DFT results

## BHF2 in Cmcm
BSE on r²SCAN results
linear dichroism in B K-edge XAS: 31.60 Mb

## B₂HfMgO₆ in #148
BSE on r²SCAN results
linear dichroism in B K-edge XAS: 25.90 Mb